crystal	space group	functional	enthalpy of mixing ΔH_mix from the P63mc end members InN and AlN [meV atom⁻¹]
Al3In5N8	Cm	PET-OMat-S (machine-learned potential)	48.09